Computed values

At the rVV10 level, a sheet of Te2As2Se in R-3m (3 layers) shows a cleaving energy of 0.5 J m-2.
At the rVV10 level, a two-dimensional (2D) nanosheet of trigonal La₂PbI₂ in P3̄m1 (3 layers) shows a cleaving energy of 0.3 J m-2.